DFT results

Within r2SCAN+rVV10, the AlInAs2 (11-20) surface [R3m] is found to have a surface formation energy of 0.8 J m-2.

the Rh2LaAs (131) surface [Cmcm] was studied in r2SCAN meta-GGA (remark: on (131), C next to Rh, H to La and Rh), where its dissociative adsorption barrier of gas-phase CH4 (r2SCAN) equals 0.76 eV, its ΔE‡_diss(CH4*, r²SCAN) equals 1.00 eV and its energy of the CH4 dissociation transition state with the r2SCAN functional equals 0.76 eV.

Within HSE06 hybrid DFT, Co4B6O13 [I-43m] is found to have a ΔHf of -2.2 eV per atom.

rubidium iodate [R3m] was studied in an optimally tuned hybrid (PBE-based), where its tuned fraction of short-range exact exchange equals 27.7 % and its second central moment of the Wannier function used in the tuning procedure equals 2.72 Å².

Within r2SCAN meta-GGA, the Al2AuRh (100) surface [Cmme] is found to have a work function of 4.8 eV.

elemental tantalum [P2/m] (no spin) was studied in r2SCAN meta-GGA, where its density ρ equals 16.54 g/cc, its cohesion energy equals 7.90 eV per atom and its N(EF) equals 1.136 per eV per atom. In experiments on Ta (Im-3m), the density is 16.67 g/cm³ (polycrystal, machined from rod) and the cohesive energy is 185 kcal/mol (298 K).

orthorhombic perovskite scandium orthoaluminate was studied in r2SCAN+rVV10, where its net magnetic moment μ equals 0.0 Bohr magnetons per atom.

AlNiSc [Pnma] was studied in r2SCAN meta-GGA, where its net magnetic moment μ equals 0.0 Bohr magnetons per atom.

Within DD-RSH-CAM with spin-orbit coupling, CdAl2SnAs4 [I-4] is found to have a theoretical VBM–CBM gap of 1.2 eV.

Sr4GeTe2 [Pnma] (no spin) was studied in r2SCAN+rVV10, where its volume equals 37 Å^3/atom.

Ru3Sc4SrSb [P4/nmm] was studied in r2SCAN meta-GGA, where its volume equals 21 Å^3/atom.

Within r2SCAN meta-GGA, SrLaAlTiO6 [P4bm] is found to have an energy above the convex hull of competing phases of 8 meV atom⁻¹.

MgGa2GeN4 [Pmn21] was studied in r2SCAN meta-GGA, where its density ρ equals 5.26 g/cc, its energy above the convex hull of competing phases equals 4 meV atom⁻¹ and its cohesion energy equals 4.49 eV per atom.

ilmenite-type zinc metasilicate [R-3] was studied in r2SCAN meta-GGA, where its net magnetic moment μ equals 0.0 Bohr magnetons per atom.

Within r2SCAN meta-GGA, a neutral magnesium vacancy (V_Mg) in PdMg2Te2 [I-42d] (Mg-rich) is found to have a formation enthalpy of 1.5 eV.

Within r2SCAN meta-GGA, Ba20OTe19 [P-1] is found to have a volume of 44 Å^3/atom.

Within r2SCAN+U, Ti3Mn2PbO12 [P-421m] is found to have an E(lowest non-FM order) − E(FM) of -1 meV per magnetic atom.

Sodium at the strontium position (Na_Sr) in InBiSr2O6 [P21/c] was studied in the study of a defect (r2SCAN, against HSE06's band edges), where its impurity formation energy for a Fermi level at the center of the band gap equals 2.41 eV.

Sn2Mg2Ca2Li2Te7 [R-3m] was studied in r2SCAN meta-GGA, where its density ρ equals 4.86 g/cc, its energy above the convex hull of competing phases equals 51 meV atom⁻¹ and its cohesion energy equals 3.27 eV per atom.

Ba3AgP8F48 [Amm2] was studied in HSE06+D3, where its theoretical minimum direct energy gap equals 2.74 eV and its density ρ equals 3.24 g/cc.

Ho2Ba3O5Cl2 [I4/mmm] was studied in the study of doping limits (r2SCAN, against HSE06's band edges), where its p-type dopability limit above the valence band edge equals 1.05 eV and its n-type doping limit below the CBM equals 0.69 eV.

RhCu7Al6 [P3m1] was studied in r2SCAN meta-GGA, where its K0 equals 141 GPa.

Within r2SCAN meta-GGA, Al3Co9Ti4 [Pm-3m] is found to have a density ρ of 6.76 g/cc, an energy above the convex hull of competing phases of 26 meV atom⁻¹, a cohesion energy of 4.98 eV per atom and a N(EF) of 0.35 per eV per atom.

W3Sb2O12 [R32] was studied in r2SCAN+U+rVV10, where its volume equals 14 Å^3/atom.

Within G0W0 with spin-orbit coupling, Ag2MgSiSe3S [Cm] is found to have a theoretical VBM–CBM gap of 2.2 eV.

Cu5Pt8Li2 [P2/m] was studied in r2SCAN meta-GGA, where its K0 equals 192 GPa.

Sn on Sb's site in paraelectric SbSI [Pnma] was studied in the study of a defect (r2SCAN+rVV10, against HSE06's band edges, with one trapped carrier's self-interaction removed), where its impurity formation energy for a Fermi level at the center of the band gap equals 0.33 eV.

ZnWN2 [R3m] (elements: metals) was studied in r2SCAN meta-GGA, where its lowest antisite pair formation energy equals 6.18 eV.

AcCdAsSe [I-4m2] was studied in r2SCAN+rVV10, where its ΔHf equals -1.3 eV per atom.

Within r2SCAN+rVV10, Bi8Rh5 [P-1] is found to have a shear modulus G of 22 GPa and an elastic modulus (E) of 60 GPa.

Nb3Sc6C8 [P1] was studied in r2SCAN meta-GGA, where its ΔHf equals -0.7 eV per atom.

SnGeO3 [R-3] was studied in HSE06 hybrid DFT, where its theoretical minimum direct energy gap equals 4.04 eV and its theoretical Eg (with SOC) equals 3.28 eV.